Simulation summary

F8Fr2Sb [C2/m] / DFT (r2SCAN) / magnetization M: 0.09 Bohr magnetons per atom